First-principles data

PBEsol+D3(BJ) gives a neutral interstitial Cu atom in ordered InP0.5As0.25Sb0.25 in Cm (32-atom cell, from the pure elements) (remark: doubtful: it includes the strain energy of another functional's geometry) an E_f of 1.33 eV. LDA predicts that a neutral As self-interstitial in ordered In0.75Al0.25As in R3m (48-atom cell, from the pure elements) (remark: doubtful: it includes the strain energy of another functional's geometry) has an E_f of 1.87 eV. PBEsol gives a neutral Sr self-interstitial in intermetallic Sr3Rh2Zn in R-3c (24-atom cell, from the pure elements) an E_f of 1.32 eV. PBEsol+D3 gives a neutral Cd vacancy (site 5 of 5) in MgCd5S6 in P3m1 (48-atom cell, from the pure elements) (remark: doubtful: it includes the strain energy of another functional's geometry) an E_f of 4.51 eV.